Simulation summary

single-silanol-terminated (101) surface of α-cristobalite SiO2 with a hydroxyl density of 4.9 nm⁻², etch step (*O)SiCl3 + HCl(g) + H2O(g) → *OH + H2O(g) + SiCl4(g) (HCl breaking the last Si-O back bond, with H2O as the proton's relay; once the site has reacted with 2 HCl), lateral cell size: 1.63 nm² / HSE06-D3(BJ)//r²SCAN+rVV10 with a ωB97M-V cluster correction (remark: not checked against measurements; a proton is already shared or passed in the adsorbed state; other bonds change too) / co-adsorption energy of both molecules before reaction (negative if bound) -1.17 eV
(0001)-oriented β-Si3N4 covered by NH2 and NH species at respective areal densities of 6.0 and 6.0 per nm², etch step (*N)2(*NH)SiF + HF(g) + H2O(g) → (*N)2SiF2···*NH2 + H2O(g) (HF adding across the Si-N back bond (to *NH), with H2O as the proton's relay; biaxially strained by -2%), lateral cell size: 1.44 nm² / HSE06-D3(BJ)//r²SCAN+rVV10 (remark: not checked against measurements) / co-adsorption energy of both molecules before reaction (negative if bound) -1.29 eV